Simulation summary

* zircon-type ZrSiO₄, interstitial Co atom: r²SCAN (remark: this charge state isn't settled) Bader charge of the Co atom (defect charge +2) 1.30 e